{"compound": "CuGeAsTe", "space_group": "R3m", "method": "r2SCAN", "room-temperature resistivity [μΩ cm]": 50.0}